Simulation summary

MgPb₂Ge₂S₅ (R3m)
functional: LDA
remark: doubtful: it includes the strain energy of another functional's geometry
energy of formation: -0.64 eV/atom

Ga₄SeS₃Te₂ (Cm)
functional: LDA
volume: 25.1 Å³/atom

LaCr₂Si₂C (P4/mmm), -0.5% uniaxial strain along [001]
functional: HSE06
density of states within about 0.2 eV of the Fermi level: 0.299 states/eV per atom
energy relative to the unstrained cell: 0.359 meV/atom
uniaxial stress, positive in tension: -1.543 GPa

WTiSe₃Te (P3m1)
functional: HSE06
calculated band gap: 0.00 eV

KNa5H4F2 (Cm)
functional: evGW0@r2SCAN
calculated band gap: 6.93 eV

hcp Li (P63/mmc)
functional: PBEsol
remark: doubtful
transverse speed of sound in a polycrystal: 2.872 km/s
elastic Debye temperature: 353.4 K
observed: Debye temperature 355 K (hcp, calorimetric); Li (Im-3m): transverse speed of sound 2820 m/s (at 12 MHz)

Zn₃HgSe₄ (Amm2)
functional: Stillinger-Weber (force field)
volume: 26.3 Å³/atom

V₄Ni (C2/m), -1.5% biaxial strain in the (001) plane
functional: PET-OMat-S (machine-learned potential)
remark: without LO-TO splitting
top optical phonon: 296 cm-1